Crystal & System & Theory & Remark & Result \\
\hline
an O vacancy with added N near the interface of Al2O3 on GaN(0001) & 0.8 Å into the amorphous Al2O3 from interface 1, the Ga face, (0001), of GaN against Al2O3 & HSE & one site in one model; a lower structure may be missing; not checked against measurements & passivation energy referenced to molecular N2 (negative = exothermic, E_F at mid-gap of GaN) 0.42 eV; passivation energy ΔE_pass with NH3 as precursor and 3/2 H2 as by-product (negative = exothermic), E_F at midgap of GaN 1.54 eV \\
V_O with added N near the a-SiO2/a-InGaZnO4 interface (model 2) & 1.3 Å into the a-InGaZnO4 from interface 2 & HISS & one site in one model; a lower structure may be missing; includes a wider rearrangement of the stack; an unsure charge correction; not checked against measurements & ΔE of the passivation reaction with N2 molecules as reference, E_F = midgap of a-InGaZnO4 (ΔE < 0 exothermic) 0.77 eV; reaction energy of passivation by NH3 with release of 3/2 H2, Fermi level at midgap of amorphous InGaZnO4 (negative = exothermic) 1.99 eV \\